Simulation summary

A surface Co atom (bonded to H and 9 Co, and to Si of the adsorbate; 0.1 Å above the adsorbate-free surface's top heavy atom; one of 3 alike) beside reacted SiH4 (split into SiH3 (on Co) and H (on Co)) on pristine Co(0001) (coverage 1.19 per nm²) was studied in r2SCAN on r2SCAN+rVV10 geometries (remark: other products may be lower), where its Bader charge on Co in the ground state equals -0.07 e, its final-state partial charge on Co from Bader analysis, including the charge of the core hole equals -0.13 e, its on-site spin magnetic moment μ$_s$ of Co (ground state, no core hole) equals 1.51 μ_B and its local spin magnetic moment on Co in the core-hole state equals 0.37 μ_B.

Within DFT (r2SCAN), a-Ga$_2$O$_3$:H_i (180-atom sample no. 8) (remark: a learned potential made the glass; not checked against measurements) is found to have a mean relative energy of all O-site configurations vs. the lowest-energy structure found, charge +1 of 0.85 eV and a SD of the energy over all O sites, q = +1 of 0.36 eV.

Within ωB97X-D3(BJ), gaseous SnMe2(OH)⁻ (singlet, anion of: hydroxodimethyltin) is found to have a central atom–ligand distance d(Sn–C) of 2.232 Å, a tin–oxygen distance of 2.081 Å, a C–Sn–C angle of 92 ° and an angle C-Sn-O of 95 °.

Within detailed balance with unit sticking on optB88-vdW//rev-vdW-DF2, cyclo[CH2CHCHCH2CHCHCHCH] adsorbed on Cu(111) (remark: the same calculation in rev-vdW-DF2 missed its lab check on binding energies) is found to have a log10 k$_{des}$(200 °C) in s⁻¹ of 9.7, a log10 k$_{des}$(300 °C) in s⁻¹ of 11.1 and a log10 k$_{des}$(400 °C) in s⁻¹ of 12.0.

the aqueous equilibrium [In(H2O)6]³⁺ + C2H4NO2⁻ ⇌ [In(C2H4NO2)(H2O)4]²⁺ + 2 H2O (ligand, in any protonation state: acetohydroxamate) was studied in PBE0-D3(BJ)/SMD//B3LYP-D4 with no outer waters (remark: the same calculation in ωB97M-V/SMD missed its lab check; the method's mean absolute error on like measurements is 8.8 log units), where its binding constant expressed as log10 K at 25 °C equals 23.2.

The mean spectrum of 8 random O atoms in a-InGaZnO$_4$ obtained at a quenching rate of 3 K ps⁻¹ (defect-free, quenched sample 2, 1 eV broadening, energy scale calibrated to ZnO's measured peak) was studied in LAK with a full core hole on r2SCAN geometries (remark: not checked against measurements; a learned potential made the glass), where its oxygen K-edge photoabsorption cross section at peak 1 of 2 equals 0.95 Mb and its σ$_{peak}$ (O K-edge, 2nd of 2 peaks) equals 0.77 Mb.

tetragonal PdO [P4$_2$/mmc, tetragonal] was studied in PBEsol + Boltzmann transport with electron-phonon scattering (remark: the same calculation in r2SCAN missed its lab check on Hall coefficients for a constant mean free path; it has a gap, or nearly one, in some functional, so may be no metal), where its ordinary R$_H$ at 295 K (H ∥ a, low-field limit, negative if electron-like) equals -3.91 ×10⁻¹⁰ m³/C, its initial slope dρ_H/dB of the ordinary Hall resistivity at 295 K for B ∥ c (negative if electron-like) equals 40.6 ×10⁻¹⁰ m³/C, its direction-averaged ordinary low-field Hall coefficient R$_H$ at 295 K (negative for electrons) equals 10.9 ×10⁻¹⁰ m³/C and its lattice-scattering-limited Hall mobility at 295 K based on averages over directions equals 49 cm² V⁻¹ s⁻¹.

HfO$_2$:(La,Ta) in the polar Pca2₁ phase, on 12.5% and 12.5% of cation sites respectively (stress-free, one quasi-random Hf24La4Ta4O64 cell, uniform polarization reversal with oxygen crossing the cation planes, through Pbcm) was studied in HSE06 on r2SCAN+rVV10 geometries (remark: the polar phase is strongly distorted), where its calculated E$_g$ (at the transition state) equals 4.88 eV.